tetragonal intermetallic MgSc2Pd3 in P4/mmm, +2.4% axial strain in the [110] direction by hybrid DFT (HSE06) (remark: doubtful) => electronic density of states near the Fermi level (within about 0.2 eV) 0.423 states/eV per atom